With r²SCAN, we obtain for lithium iron aluminum hydride (LiFeAlH$_6$) [P6$_3$, #173] an EFG tensor eigenvalue V$_{zz}$ for Li of -0.13 ×10²¹ V/m², a Li-site field-gradient asymmetry parameter of 0.00, an absolute value of the nuclear quadrupole coupling constant of lithium of 0.126 MHz, a frequency of the uppermost Li NQR line of 0.063 MHz, an EFG tensor eigenvalue V$_{zz}$ for Fe of 2.91 ×10²¹ V/m² and a Fe-site field-gradient asymmetry parameter of 0.00.
Calculations on Y2AuGe [Amm2] with r²SCAN yield an Y 4d partial density of states at the Fermi level per eV per Y atom of 0.42, an Au 5d partial density of states at the Fermi level per eV per Au atom of 0.044, a Ge 4s partial density of states at the Fermi level per eV per Ge atom of 0.006 and a Ge 4p partial density of states at the Fermi level per eV per Ge atom of 0.077.
Calculations on calcium rhodium palladium germanide (CaRhPdGe$_2$) [I$\bar{4}$m2, #119] with r²SCAN yield a real dielectric function ε$_1$(633 nm) of -3.7 and an imaginary part of the dielectric function at 633 nm of 12.
Calculations on Mn2IrPt9 [P4/mmm] with r²SCAN yield a Mn 3d electron count per atom (filled states) of 5.5, a normalized first moment of the occupied Mn 3d projected density of states about E$_F$ of -2.91 eV, an Ir 5d electron count per atom (filled states) of 7.9, a normalized first moment of the occupied Ir 5d projected density of states about E$_F$ of -3.10 eV, a Pt 5d electron count per atom (filled states) of 9.0 and a normalized first moment of the occupied Pt 5d projected density of states about E$_F$ of -3.57 eV.